We ran DFT (PBE) on GaLuO3 [Cm] (remark: doubtful: the cells may differ in a second way, such as a distortion that only some of them made, so their differences needn't come from the stated change) and found that its mean distance from the Lu site to its first shell of neighbours is 2.253 Å.